Calculated properties

| formula | system | method | remark | reflected O kinetic energy [eV] | final-to-initial energy ratio of scattered O [%] |
|---|---|---|---|---|---|
| adsorbate-free monoclinic HfO₂(1̄11) | one impact of a neutral 5 eV O atom, incident along the normal, aimed at a point 0.1 Å from the highest Hf atom, on a line that passes 1.69 Å from O at the top and 0.10 Å from Hf 0.9 Å below the top, slab at 0 K | RPBE molecular dynamics | not checked against measurements; one trajectory, not a mean | 1.55 | 31.0 |